Calculated properties

rhombohedral Cd4S2SeTe (space group R3m) by mBJ → calculated electronic band gap 1.16 eV
trigonal In2Zn2YLa (space group P-3m1) by PET-OMAD-S (machine-learned potential) (remark: without LO-TO splitting) → maximum zone-center phonon frequency (no LO-TO splitting) 184 cm⁻¹